First-principles data

formula  case  theory  remark  result
a free-standing (101) film of 8 cation layers cut from tetragonal (P42/nmc) Hf0.5Zr0.5O2  indexed on a 3.6 × 3.6 × 5.2 Å cell, Hf and Zr in alternate planes, bare  r2SCAN+rVV10  not checked against measurements  ⟨q_Bader⟩ of cations in cation layer 1 (surface layer = 1, average of both faces) 2.67 e; ⟨q_Bader⟩ of cations in cation layer 2 (surface layer = 1, average of both faces) 2.69 e; ⟨q_Bader⟩ of cations in cation layer 3 (surface layer = 1, average of both faces) 2.68 e; ⟨q_Bader⟩ of cations in cation layer 4 (surface layer = 1, average of both faces) 2.68 e
free-standing (111) slab of polar orthorhombic (Pca21) HfO2 with 5 cation layers  polar axis along c, 1 NH3 adsorbed on each surface per 45 Å² cell  r2SCAN+rVV10  not checked against measurements  mean cation Bader charge QB in cation layer 1 from the positively polarised surface 2.63 e; mean cation Bader charge QB in cation layer 2 from the positively polarised surface 2.66 e; mean cation Bader charge QB in cation layer 3 from the positively polarised surface 2.66 e; mean cation Bader charge QB in cation layer 4 from the positively polarised surface 2.67 e; mean cation Bader charge QB in cation layer 5 from the positively polarised surface 2.64 e
free-standing (110) slab of monoclinic (P21/c) ZrO2 with 8 cation layers  surface oxygen replaced by fluorine (2 F per O), 1 O exchanged per side per 39 Å²  r2SCAN+rVV10  not checked against measurements  ⟨q_Bader⟩ of cations in cation layer 1 (surface layer = 1, average of both faces) 2.67 e; ⟨q_Bader⟩ of cations in cation layer 2 (surface layer = 1, average of both faces) 2.68 e; ⟨q_Bader⟩ of cations in cation layer 3 (surface layer = 1, average of both faces) 2.67 e; ⟨q_Bader⟩ of cations in cation layer 4 (surface layer = 1, average of both faces) 2.67 e